H at an interstitial site in low-density amorphous InGaZnO$_4$, ρ = 5.53 g cm⁻³, 168-atom sample no. 6, Fermi level at the conduction band minimum, against ½H2; HSE06 (relaxed in HSE06) (remark: a learned potential made the glass; not checked against measurements; includes a lasting rearrangement of the glass); formation energy at the most stable site (charge -1, as a hydroxyl beside two trapped electrons): -0.27 eV